First-principles data

Hf<sub>2</sub>TaC<sub>2</sub> (space group C2/c)
functional: r2SCAN meta-GGA
rigidity modulus: 139 GPa
Young's modulus E: 340 GPa

Sr23PtNb4O32 (space group Cm)
functional: r2SCAN meta-GGA
rigidity modulus: 51 GPa
Young's modulus E: 128 GPa